DFT results

amorphous InZnO_x (In/Zn = 1/2), Zn atom (bonded to 4 O at 1.96 to 2.00 Å) (the 2nd highest in coupling of 3 such), defect-free, melt-quenched sample 1 by r²SCAN with semicore states (remark: such values missed their lab check; a learned potential made the glass) -> zinc-67 quadrupolar coupling C_Q 17.4 MHz